DFT results

Compound & System & Functional & Remark & DH_298 (bond dissociation enthalpy) [kJ/mol] \\
\hline
gas-phase reaction MnCp(CO)2(thf) → MnCp(CO)(thf) + CO & thf: tetrahydrofuran & ωB97M(2)//PBE0-D3(BJ) & this method missed its lab check; far from the other functionals; a ground state's spin is unsure & 346.5 \\